Calculated properties

CuAu-ordered CuInS2, +3% biaxial strain in (110), no Poisson relaxation by HSE06 hybrid DFT => calculated bandgap energy 1.02 eV [lab value: unstrained CuInS2 (phase not stated): band gap = 1.55 eV (single crystal, 4.2 K, free exciton A energy plus exciton binding energy, photoluminescence)]
cubic ZnS, -2% biaxial strain parallel to (111) by r2SCAN meta-GGA => total energy per atom referenced to zero strain 8.462 meV/atom, half-trace of the in-plane stress tensor (compression negative) -3.464 GPa